Simulation summary

We ran r2SCAN on HSE06 geometries on $\mathrm{B_{Si}}$–$\mathrm{C_{Si}}$ in 4H-SiC (4H polytype, charge 0, spin 1/2, on the quasi-cubic site of Si and the quasi-cubic site of Si, about C1 symmetry, nucleus: C with 1 C at 1.67 Å and 3 Si at 1.92 to 1.94 Å, 2.53 Å from the atom with the most spin) and found that its net spin on the atom (in its Voronoi cell) is 0.057 electrons.

We ran r2SCAN+rVV10 on the reaction Si-CH3 + HBr → Si-Br + CH4 of one molecule with one Si-CH3 bond in a-SiC:H (42 at.% H, Si$_{40}$C$_{44}$H$_{60}$) (at one 1.89 Å bond picked as typical, with the attacked Si bonded to 3 C and 1 Si, and the leaving C to 3 H and 1 Si at angles of 107°, 107° and 119° to the bond, in the product) (remark: the glass is a bond-switching model) and found that its distance from the attacked Si to the molecule's Br is 2.29 Å.

We ran rev-vdW-DF2 on r2SCAN+rVV10 geometries on the reaction Zn-O + NH3 → Zn-NH2 + H-O of one molecule with one Zn-O bond in non-crystalline ZnSnO$_3$ (one typical site, d(Zn–O) = 2.1 Å, ∠Zn–O–X = 89°, 107° and 148° to this bond, attacked Zn coordination 6 O, leaving O coordination 3 Zn + 1 Sn) (remark: not checked against measurements; a learned potential made the glass; other bonds change too; the search is unsure in glasses with a metal; the energy may include a settling of the glass) and found that its energy of the molecule beside the bond before it reacts (relative to the free gas and the empty glass) is 1.38 eV.

We ran rev-vdW-DF2 on an ordered monolayer of C6H6O (R-OH → RO* + H*, R = phenyl, H* on a surface anion) on bare rutile SnO2(110) (2.33 molecules per nm², 1 per cell) (remark: not checked against measurements; sensitive to the slab's thickness) and found that its reaction energy per molecule (from the uncoated surface and the gas, negative if favourable) is -2.21 eV and its reaction energy per area (from the uncoated surface and the gas, negative if favourable) is -5.2 eV/nm².

We ran HISS on an O vacancy with added S near the interface of amorphous HfO2 on amorphous In2O3 (0.6 Å into the amorphous In2O3 from interface 1) (remark: one site in one model; a lower state of another sort isn't counted; a lower structure may be missing; the passivant doesn't stay bonded at the defect; includes a wider rearrangement of the stack; not checked against measurements) and found that its binding energy (positive if bound) relative to a free S atom (Fermi level at the VBM of amorphous In2O3) is 12.56 eV and its binding energy (positive if bound) relative to a free S atom (Fermi level at mid-gap of amorphous In2O3) is 6.64 eV.

We ran transition-state theory on PBEsol with r2SCAN+rVV10's prefactor on Sb/Zn(0001) (single adatom) (remark: the same calculation in r2SCAN+rVV10 missed its lab check on barriers; only a scale, as the barrier is under 3 kT) and found that its rate per path of hopping in the easiest direction (250 °C) is 1.5e+11 s⁻¹ and its rate per path of hopping in the easiest direction (400 °C) is 2.8e+11 s⁻¹.

We ran DFT (PBEsol) on wurtzite ZnO co-doped with Na (8.33% of cation sites) and B (8.33% of cation sites) (relaxed lattice parameters and positions (zero stress), one Zn$_{40}$Na$_4$B$_4$O$_{48}$ SQS, no configurational averaging) (remark: not checked against measurements) and found that its electromechanical coupling kt² is 9.2 %.

When the reaction O-WF5* + N2H4 → O-WF4(NHNH2)* + HF (co-reactant's ligand exchange; following O-H* + WF6 → O-WF5* + HF; the grafted W is bonded to one O of the surface) on α-cristobalite SiO$_2$(101) surface with a single-silanol density of 4.9 nm⁻² (surface cell area 1.63 nm²) is calculated with r2SCAN+rVV10, the length of the new W-N bond in the product is 2.06 Å and the length of the new H-O bond in the product is 0.97 Å.

We ran hybrid DFT (HSE06) on an added N atom (bonded to 2 O at 1.20 to 1.30 Å with an angle of 111°; 1.0 Å into the amorphous SiO2 from the interface) at an O vacancy with added N (charge +5; 1.0 Å into the amorphous SiO2 from the interface) in a stack of orthorhombic Hf0.5Zr0.5O2(100) on amorphous SiO2 (remark: one small model of the interface; the alloy is an ordered stand-in; includes a wider rearrangement of the stack; atoms move off their sites; the passivant doesn't stay bonded at the defect) and found that its intrinsic-atomic-orbital (IAO) charge of N (ground state) is 0.33 e.

We ran harmonic transition-state theory on rev-vdW-DF2 on the surface reaction RuCl(CO)$_3$_ads → RuCl(CO)$_2$_ads + CO_ads over Ru(0001) (remark: this method missed its lab check on barriers; a ligand is bound by another atom than usual; an earlier saddle may be higher) and found that its log10 of the forward rate constant in s⁻¹ (200 °C) is 7.8, its log10 of the forward rate constant in s⁻¹ (300 °C) is 9.0 and its log10 of the forward rate constant in s⁻¹ (400 °C) is 9.8.

We ran rev-vdW-DF2 on MoOBr$_2$ on the Si-terminated (110) surface of Mo$_3$Si precovered with 11.8 O/nm² (1.35 nm² surface supercell) (remark: the surface itself rearranges; the layer rearranges into a higher form than its reference, and a lower one may exist; the layer has a lower arrangement that the search missed) and found that its shortest bond from adsorbate Mo to surface Si is 2.33 Å, its shortest bond from adsorbate Mo to surface Mo is 2.92 Å, its shortest bond from adsorbate Br to surface Si is 2.46 Å, its shortest bond from adsorbate O to surface Si is 1.70 Å, its shortest bond from adsorbate O to surface Mo is 2.49 Å and its longest Mo-Br bond length within the adsorbate is 2.62 Å.

We ran DFT (r2SCAN) on an O atom (bonded to 2 In and 2 Ga; 2.58 Å from the defect) at an O vacancy (charge 0; the missing O was bonded to 1 In and 2 Ga; nearest metals Ga at 1.5 Å, In at 2.1 Å, Ga at 2.1 Å, In at 3.0 Å and In at 3.5 Å) in amorphous In-Ga oxide (In:Ga = 2:1) (remark: not checked against measurements; a learned potential made the glass; with the core hole its sign may differ) and found that its initial-state O 1s binding-energy shift (relative to its element's mean in the defect-free film) is 0.55 eV and its initial-state O 1s binding-energy shift (relative to the same atom without the defect) is 0.21 eV.

When gaseous SnH2(CF3) (name: dihydrido(trifluoromethyl)tin) is calculated with G0W0@ωB97X-D3(BJ)//ωB97X-D3(BJ) (remark: not checked against measurements), the binding energy of occupied level 1 (counted from the highest, with levels of like energy grouped) is 9.1 eV, the binding energy of occupied level 2 (counted from the highest, with levels of like energy grouped) is 11.4 eV, the binding energy of occupied level 3 (counted from the highest, with levels of like energy grouped) is 11.7 eV, the binding energy of occupied level 4 (counted from the highest, with levels of like energy grouped) is 12.2 eV, the binding energy of occupied level 5 (counted from the highest, with levels of like energy grouped) is 12.6 eV and the binding energy of occupied level 6 (counted from the highest, with levels of like energy grouped) is 15.0 eV.

We ran ωB97M-V/SMD//B3LYP-D4 on Si–Ge bond cleavage in Si(GeH$_3$)(OH)$_2$-GeH$_3$ (a cluster model of SiGe) by OH⁻ in aqueous solution (4 additional explicit water molecules, 1 M etchant, associative mechanism) (remark: this method missed its lab check; ωB97M-V's barriers for Ge and SiGe are far above those from measured etch rates) and found that its Gibbs energy barrier at 25 °C (largest rise from the reactants or any minimum reached first) is 56.5 kJ/mol, its log10 of the Eyring rate per bond in s⁻¹ (25 °C, 1 mol/L of etchant) is 2.9 and its log10 of the second-order Eyring rate constant per bond in L mol⁻¹ s⁻¹ (25 °C, dilute limit) is 6.5.

We ran rev-vdW-DF2 on the band of the skeletal bend at CH bonded to two C and two Mo (mixed with the Mo-C stretch of CH bonded to two C and Mo; the lower in wavenumber of 2 such; 2 modes per cell) at the reacting site after the step aniline → NHPh* + H* (aniline dissociates at a bond to H) on bare molybdenum (110) substrate (1.1 nm² supercell) (remark: such values missed their lab check in r2SCAN+rVV10; the product may have lower forms) and found that its harmonic wavenumber (intensity-weighted mean) is 501 cm-1.

When the reaction H(surface) + HBr(g) → Br(surface) + H2(g) on Ge(111), with one H on each top Ge atom, after replacing 4.8 H per nm² by Br (1.25 nm² cell) is calculated with r2SCAN+rVV10 (remark: this method missed its lab check on metals), the mean reaction energy (from zero up to this coverage) is -0.86 eV and the mean reaction energy (from 2.4 per nm² up to this coverage) is -0.79 eV.

When $\mathrm{Au_{Si}}$–$\mathrm{Fe_{i}}$ in Si (charge +1, spin 1, about Cs symmetry, nucleus: Si with 3 Si at 2.34 to 2.35 Å, 1 Au at 2.48 Å and 1 Fe at 2.85 Å, 2.85 Å from the atom with the most spin) is calculated with r2SCAN on HSE06 geometries (remark: may be spin-contaminated; the isotropic part lacks core polarization), the isotropic ²⁹Si hyperfine coupling a is 27.0 MHz and the axial ²⁹Si hyperfine coupling b (A∥ = a + 2b) is 11.7 MHz.

We ran r2SCAN+rVV10 on (0001)-oriented wurtzite-type AlN between Ru(0001) electrodes at zero bias (8 cation planes thick, hcp Ru strained to fit the film, abrupt single-domain model, with 1/3 N added for each outermost cation at its top interface, polarized away from the top interface) (remark: not checked against measurements; includes any change in the interface's reconstruction) and found that its energy change from the stoichiometric interface (relative to N2 at 0 K, uncorrected) is 0.66 eV per N added.

When the etch step (*N)2SiF2 + H(g) → (*N)SiF2• + *NH (H• breaking the Si-N back bond, from the N side; once the site has reacted with 1 HF; the site also has a dative bond to *NH2) on β-Si$_3$N$_4$(0001) surface with 6.0 NH$_2$ and 6.0 NH groups per nm² (surface unit cell of 1.50 nm²) is calculated with RPBE//r2SCAN+rVV10 (remark: r2SCAN+rVV10 missed its lab check on barriers; semilocal DFT tends to lower or remove radicals' barriers), the activation barrier (from the adsorbed state) is 0.57 eV.

We ran rev-vdW-DF2 on atomic P adsorbed on Al/Cu-terminated θ-CuAl2(101) and found that its net Bader charge on the adsorbate is -1.77 e, its work function change on adsorption (one adsorbate per 1.41 nm²) is -0.01 eV and its highest harmonic wavenumber of the adsorbate is 246 cm-1.

We ran r2SCAN+rVV10//rev-vdW-DF2 on the surface step SiH$_3$CH$_3$* → CH$_3$* + SiH$_3$* on NiSi(111), nickel/silicon-terminated, precovered by 0.6 iPr-dad per nm² (1.54 nm² cell, iPr-dad: 1,4-diisopropyl-1,4-diazabutadiene) (remark: the same calculation in rev-vdW-DF2 missed its lab check on clean surfaces' barriers; a lower path, on which other bonds change too, may exist; the clean surface was searched harder than the layer; the clean surface's cell may differ in width; it binds differently on the clean surface) and found that its energy of the transition state less that on the clean surface, both relative to the gas is 0.47 eV.

When Ti$_{45}$C$_{30}$N$_{25}$ (amorphous) (amorphized by a melt-quench cycle) is calculated with r2SCAN on PBEsol geometries (remark: some light atoms bonded to each other; a learned potential made the glass), the rough share of the projected density of states at the Fermi level (on Ti) is 88 %, the rough share of the projected density of states at the Fermi level (on C) is 7 % and the rough share of the projected density of states at the Fermi level (on N) is 5 %.

We ran transition-state theory with Eckart tunneling on r2SCAN-D4//ωB97X-D3(BJ) on the gas-phase protolysis Mo(CH3O)2Cl3 + CH3OH → Mo(CH3O)3Cl2 + HCl (remark: the same calculation in ωB97M-V missed its lab check on rates; overstated, as the saddle lies below the reactants) and found that its log10 of the rate constant in cm³ molecule⁻¹ s⁻¹ (100 °C, high-pressure limit) is -12.1, its log10 of the rate constant in cm³ molecule⁻¹ s⁻¹ (200 °C, high-pressure limit) is -12.7, its log10 of the rate constant in cm³ molecule⁻¹ s⁻¹ (300 °C, high-pressure limit) is -13.0 and its log10 of the rate constant in cm³ molecule⁻¹ s⁻¹ (400 °C, high-pressure limit) is -13.2.

When $\mathrm{Nb_{B}}$ in cubic BAs is calculated with r2SCAN with HSE06 band edges (remark: unreliable, as a larger cell changes the relaxation energy greatly), the relaxation energy (electron capture at charge +1) is 0.10 eV and the mean phonon energy (electron capture at charge +1) is 46 meV.